Calculated properties

DFT (LDA) predicts that TiZrSeTe3 (P3m1) has a volume of 25.6 Å³/atom. evGW0@PBEsol gives CsLaTeSe (R3m) a computed smallest direct gap of 3.375 eV. DFT-r2SCAN gives La2SbSe (P4/mmm) a density of 6.202 g/cm³, a mean distance to the nearest neighbour of 3.171 Å, a lattice constant a of 4.495 Å, a lattice constant c of 6.341 Å and a mean distance from the Sb site to its 6 nearest neighbours of 3.176 Å. r2SCAN-L predicts that scheelite-type LuVO4 (+2.4% (110) biaxial strain, out-of-plane dimension fixed) has an energy relative to the unstrained cell of 12.63 meV/atom and a mean in-plane stress, positive in tension of 7.599 GPa.